First-principles data

The 193Ir Mössbauer parameters of La2Ir3PdSb4 [P-4m2] was studied in DFT-r2SCAN, where its mean isomer shift against Ir metal equals -0.33 mm/s.

Within DFT-r2SCAN, Zr2PdPt9 [P4/mmm] is found to have an interband ε2 (3 eV) of 19 and an interband ε2 (5 eV) of 9.1.

Pb2VO(SeO3)3 [P21/c] was studied in r2SCAN+U, where its nearest neighbours (V–O) equals 1.64 Å, its nearest neighbours (Se–O) equals 1.68 Å and its nearest neighbours (Pb–O) equals 2.40 Å.

Ca3In2Sn4 [C2/m] was studied in DFT-r2SCAN, where its plasma frequency equals 2.21 eV, its rms Fermi velocity equals 5.67 ×10⁵ m/s, its resistivity times mean free path equals 61.4 ×10⁻¹⁶ Ω m², its lowest plasma frequency equals 1.11 eV, its highest plasma frequency equals 3.08 eV and its resistivity times mean free path along best axis equals 35.4 ×10⁻¹⁶ Ω m².